Task: estimate the r2SCAN meta-GGA result for CGe4Si4Ta (R3m).
Answer: density of states within about 0.2 eV of the Fermi level 0.284 states/eV per atom

Q: What does r2SCAN meta-GGA give for CuLi2P (Fm-3m)?
A: The density of states within about 0.2 eV of the Fermi level is 0.257 states/eV per atom and the mean Fermi velocity is 5.068 10⁵ m/s.

Task: estimate the SCAN result for CNNbV (P3m1) (+3% biaxial strain in the (0001) plane).
Answer: density of states within about 0.2 eV of the Fermi level 0.591 states/eV per atom, mean Fermi velocity 3.462 10⁵ m/s, energy relative to the unstrained cell 34.66 meV/atom and mean in-plane stress, positive in tension 18.13 GPa

Q: What does GGA-PBEsol give for TiNb3CN3 (P4/mmm) (+2% biaxial strain in the (001) plane) (remark: doubtful: the k-mesh, or the interpolation on it, may be too coarse)?
A: The density of states within about 0.2 eV of the Fermi level is 0.487 states/eV per atom.

Task: estimate the GGA-PBEsol result for B2 RuTa.
Answer: density of states within about 0.2 eV of the Fermi level 1.476 states/eV per atom and mean Fermi velocity 3.344 10⁵ m/s

Q: What does DFT-LDA give for Al2CoRh (P4/mmm) (on the lattice of CoNiAl2)?
A: The density of states within about 0.2 eV of the Fermi level is 0.413 states/eV per atom, the mean Fermi velocity is 3.210 10⁵ m/s and the largest spin moment on one atom is 0.000 μB.

Q: What does GGA-PBEsol give for ordered In0.75Ga0.25Sb (R3m)?
A: The density of states within about 0.2 eV of the Fermi level is 0.044 states/eV per atom.

Q: What does r2SCAN meta-GGA give for C2Ge2Pb5Sn (R3m)?
A: The density of states within about 0.2 eV of the Fermi level is 0.375 states/eV per atom.

Q: What does DFT-LDA give for TiS2 (P-3m1) (+1.5% biaxial strain in the (0001) plane, other dimensions held) (remark: doubtful)?
A: The density of states within about 0.2 eV of the Fermi level is 0.185 states/eV per atom.

Q: What does optB88-vdW give for R8 germanium (R-3) (at 2.5 GPa)?
A: The density of states within about 0.2 eV of the Fermi level is 0.129 states/eV per atom.

Q: What does GGA-PBEsol give for Ga2La (Imma)?
A: The density of states within about 0.2 eV of the Fermi level is 0.601 states/eV per atom.

Q: What does optB86b-vdW give for SnPtS2Te2 (P2/m) (-1.5% biaxial strain in the (001) plane)?
A: The density of states within about 0.2 eV of the Fermi level is 0.260 states/eV per atom.

Task: estimate the r2SCAN meta-GGA result for LiInOTe (Pmm2) (-0.75% biaxial strain in the (001) plane) (remark: doubtful: it relaxed to a cell whose proportions differ from the given one's by over 8%).
Answer: density of states within about 0.2 eV of the Fermi level 0.192 states/eV per atom, mean Fermi velocity 4.139 10⁵ m/s, energy relative to the unstrained cell 0.248 meV/atom and mean in-plane stress, positive in tension -0.264 GPa

Task: estimate the DFT-LDA result for AlRu2Ti (P4/mmm) (+3% uniaxial strain along [001]).
Answer: density of states within about 0.2 eV of the Fermi level 0.592 states/eV per atom, mean Fermi velocity 4.043 10⁵ m/s, energy relative to the unstrained cell 11.19 meV/atom and uniaxial stress, positive in tension 8.955 GPa

Task: estimate the AM05 result for marcasite FeTe2 (Pnnm).
Answer: density of states within about 0.2 eV of the Fermi level 0.115 states/eV per atom

Q: What does GGA-PBEsol give for AsB2In2N3 (Pmm2)?
A: The density of states within about 0.2 eV of the Fermi level is 0.184 states/eV per atom.

Q: What does r2SCAN meta-GGA give for MoW6 (R-3) (+1.5% biaxial strain in the (0001) plane) (remark: doubtful)?
A: The density of states within about 0.2 eV of the Fermi level is 0.388 states/eV per atom.

Q: What does r2SCAN meta-GGA give for Cr3Pb (Pm-3n) (remark: doubtful)?
A: The density of states within about 0.2 eV of the Fermi level is 1.046 states/eV per atom.

Q: What does GGA-PBEsol give for NbO6Zr2 (P-3m1) (+3% biaxial strain in the (0001) plane)?
A: The density of states within about 0.2 eV of the Fermi level is 0.654 states/eV per atom.

Task: estimate the rev-vdW-DF2 result for MoS2TaTe2 (P-6m2) (-1.6% uniaxial strain along [0001]).
Answer: density of states within about 0.2 eV of the Fermi level 0.751 states/eV per atom, energy relative to the unstrained cell 1.252 meV/atom and uniaxial stress, positive in tension -0.956 GPa

Task: estimate the r2SCAN meta-GGA result for ordered Ba0.5Ca0.5CrO3 (P4/mmm) (remark: not the ground state).
Answer: density of states within about 0.2 eV of the Fermi level 0.660 states/eV per atom, spin polarisation near the Fermi level 100 % and largest spin moment on one atom 1.997 μB

Q: What does PBEsol+SOC give for WAl (P4/mmm) (on the lattice of TiAl)?
A: The density of states within about 0.2 eV of the Fermi level is 0.813 states/eV per atom and the mean Fermi velocity is 5.506 10⁵ m/s.

Task: estimate the DFT-LDA result for NiCu (P-6m2) (remark: doubtful).
Answer: density of states within about 0.2 eV of the Fermi level 1.258 states/eV per atom

Q: What does GGA-PBE give for Ba3Bi3Ca2 (P-4m2)?
A: The density of states within about 0.2 eV of the Fermi level is 0.653 states/eV per atom.

Q: What does revPBE give for HfMoSe5 (I4mm) (at 1 GPa)?
A: The density of states within about 0.2 eV of the Fermi level is 0.612 states/eV per atom.

Task: estimate the GGA-PBEsol result for bismuth ferrite (R3m) (at 2.5 GPa) (remark: doubtful).
Answer: density of states within about 0.2 eV of the Fermi level 0.584 states/eV per atom and largest spin moment on one atom 2.395 μB
As measured, BiFeO3 (R3c) at ambient pressure has an ordered moment of 3.75 μB (for Fe).

Task: estimate the SCAN result for BaSb2 (P21/m).
Answer: density of states within about 0.2 eV of the Fermi level 0.116 states/eV per atom

Task: estimate the GGA-PBEsol result for Zn2AsF (R3m) (at 15 GPa).
Answer: density of states within about 0.2 eV of the Fermi level 0.117 states/eV per atom

Task: estimate the MS2 result for TaMoN2 (P-6m2).
Answer: density of states within about 0.2 eV of the Fermi level 0.459 states/eV per atom and mean Fermi velocity 4.642 10⁵ m/s

Task: estimate the PBE+D3(BJ) result for CsTlBr3 (Pm-3m) (on the lattice of CsTlCl3).
Answer: density of states within about 0.2 eV of the Fermi level 0.197 states/eV per atom

Q: What does GGA-PBEsol give for TaW (Cmmm) (-4.5% uniaxial strain along [010])?
A: The density of states within about 0.2 eV of the Fermi level is 0.668 states/eV per atom, the mean Fermi velocity is 6.991 10⁵ m/s, the energy relative to the unstrained cell is 24.54 meV/atom and the uniaxial stress, positive in tension is -11.28 GPa.

Task: estimate the GGA-PBEsol result for Ga3P2Sb (P3m1).
Answer: density of states within about 0.2 eV of the Fermi level 0.036 states/eV per atom, shear modulus (Hill average) 40.89 GPa, Young's modulus (Hill average) 102.5 GPa, elastic constant C11 127.8 GPa, elastic constant C12 43.01 GPa and elastic constant C13 33.91 GPa